DFT results

Formula; Symmetry; Theory; Result
ZnCrF5; C2/c; r²SCAN+U; cell volume per atom 12.1 Å³ per atom
C14H13AgBF4N5; P-1; r²SCAN+rVV10 shifted to the HSE06 gap; "RI (long-wavelength limit) 1.80; electronic dielectric constant 3.23; real part of the complex refractive index at 589 nm 1.88; birefringence in the long-wavelength limit 0.552; double refraction for 589 nm light 0.683; Abbe number (νd) 12"